Computed values

Formula	Case	Method	Remark	Hall carrier density at 295 K from the absolute value of the average Hall coefficient [×10²² cm⁻³]	Hall mobility μH at 295 K per nanometer of mean free path [cm²/Vs]
antiperovskite Sc3InN	r2SCAN lattice parameters and atomic positions	LAK + Boltzmann transport with a constant mean free path	the same calculation in r2SCAN missed its lab check	1.54	2.08